Computed values

DFT (LDA) run on Ga5P2As2Sb (Cm) finished: reciprocal of the direction-averaged inverse hole effective mass = 0.076 mₑ
PBEsol+D3(BJ) run on AsGe5P5Si (Cm) finished: reciprocal of the direction-averaged inverse hole effective mass = 0.262 mₑ
optB88-vdW run on ordered SnS1.4Se0.6 (Cm) (remark: doubtful) finished: reciprocal of the direction-averaged inverse hole effective mass = 0.874 mₑ
DFT-PBE run on LiO6SbSn2 (R3) finished: reciprocal of the direction-averaged inverse hole effective mass = 1.720 mₑ, polycrystalline shear modulus in the Voigt-Reuss-Hill approximation = 40.21 GPa, VRH-averaged elastic modulus E = 104.3 GPa, C11 = 154.5 GPa, C12 = 85.02 GPa, C13 = 39.80 GPa
DFT-PBE run on ordered Al0.75Ga0.25P0.875Sb0.125 (Cm) finished: reciprocal of the direction-averaged inverse hole effective mass = 0.292 mₑ, E_mix (ref. Ga8P7Sb and Al8P7Sb, both Cm) = 1.535 meV atom⁻¹
PBE+D3(BJ) run on ordered InSe0.5S0.5 (P63mc) finished: reciprocal of the direction-averaged inverse hole effective mass = 0.203 mₑ
DFT (LDA) run on Ag2PbS4Si (Aem2) (remark: doubtful: the gap is so narrow that the bands may be inverted) finished: reciprocal of the direction-averaged inverse hole effective mass = 0.689 mₑ
DFT-PBEsol run on ZrO2 (P42/nmc) (remark: doubtful) finished: reciprocal of the direction-averaged inverse hole effective mass = 1.474 mₑ
revPBE run on Ga6P3Sb2As (C2) finished: reciprocal of the direction-averaged inverse hole effective mass = 0.084 mₑ
DFT-PBEsol run on Al3La2O12ScY2 (P-4) finished: reciprocal of the direction-averaged inverse hole effective mass = 1.087 mₑ
PBEsol+D3 run on Al2B4NP5 (Cm) finished: reciprocal of the direction-averaged inverse hole effective mass = 0.392 mₑ
rev-vdW-DF2 run on ordered MoSe1.4Te0.6 (Cm) finished: reciprocal of the direction-averaged inverse hole effective mass = 0.969 mₑ